β-trisilicon tetranitride (space group P6_3/m, no. 176), Ir_i, charge +2, spin 1/2, about Ci symmetry, nucleus: Ir with 6 N at 2.26 to 2.54 Å, part of the defect and with the most spin / hybrid DFT (HSE06) (remark: transition-metal guests' couplings missed their lab check; much of the isotropic part may be the PAW potential's error; the PAW potential made test molecules' isotropic parts too large; the orbital term is left out, and may be large; the isotropic part lacks core polarization; in a test radical the isotropic part was over 25% off the all-electron value) / principal value of A(¹⁹³Ir) with the smallest absolute value 8.93 MHz / intermediate-magnitude principal value of the ¹⁹³Ir hyperfine tensor -15.7 MHz / iridium-193 hyperfine tensor eigenvalue with the largest absolute value 45.1 MHz
rutile titanium(IV) oxide, Ir_Ti, charge +3, spin 1, about D2h symmetry, nucleus: Ir with 6 O at 1.88 to 1.89 Å, part of the defect and with the most spin / hybrid DFT (HSE06) (remark: transition-metal guests' couplings missed their lab check; the ground state is unsure; much of the isotropic part may be the PAW potential's error; the PAW potential made test molecules' isotropic parts too large; the orbital term is left out, and may be large; the isotropic part lacks core polarization; in a test radical the isotropic part was over 25% off the all-electron value) / principal value of A(¹⁹³Ir) with the smallest absolute value -57.0 MHz / intermediate-magnitude principal value of the ¹⁹³Ir hyperfine tensor -80.9 MHz / iridium-193 hyperfine tensor eigenvalue with the largest absolute value -84.7 MHz
sapphire (aluminum(III) oxide), Ir_i, charge -2, spin 1/2, about C1 symmetry, nucleus: Ir with 4 Al at 2.21 to 2.53 Å and 4 O at 2.28 to 2.51 Å, part of the defect and with the most spin / hybrid DFT (HSE06) (remark: transition-metal guests' couplings missed their lab check; a lower, rearranged state exists; much of the isotropic part may be the PAW potential's error; the PAW potential made test molecules' isotropic parts too large; the orbital term is left out, and may be large; the isotropic part lacks core polarization; in a test radical the isotropic part was over 25% off the all-electron value) / principal value of A(¹⁹³Ir) with the smallest absolute value 515 MHz / intermediate-magnitude principal value of the ¹⁹³Ir hyperfine tensor 531 MHz / iridium-193 hyperfine tensor eigenvalue with the largest absolute value 552 MHz
tetragonal strontium titanium trioxide, Ir_Ti, charge +1, spin 1, about C1 symmetry, nucleus: Ir with 6 O at 1.88 to 1.98 Å, part of the defect and with the most spin / hybrid DFT (HSE06) (remark: transition-metal guests' couplings missed their lab check; much of the isotropic part may be the PAW potential's error; the PAW potential made test molecules' isotropic parts too large; some of the distortion may be the host's own; the orbital term is left out, and may be large; the isotropic part lacks core polarization; in a test radical the isotropic part was over 25% off the all-electron value) / principal value of A(¹⁹³Ir) with the smallest absolute value -56.6 MHz / intermediate-magnitude principal value of the ¹⁹³Ir hyperfine tensor -87.8 MHz / iridium-193 hyperfine tensor eigenvalue with the largest absolute value -87.9 MHz